Simulation summary

With r2SCAN+rVV10, we obtain for (Sc, V) co-doped TiO$_2$ in the α-PbO$_2$ structure (1 Sc and 1 V on Ti sites per 16 f.u.) (stress-free P1 structure, lowest-energy arrangement identified) (remark: not checked against measurements; the α-PbO2-type cell's phonons weren't tested) a mean bond distance around Sc of 2.074 angstrom, an ECN of Sc of 5.9, a mean bond distance around Ti of 1.938 angstrom, an ECN of Ti of 5.5, a mean bond distance around V of 1.801 angstrom and an ECN of V of 4.5.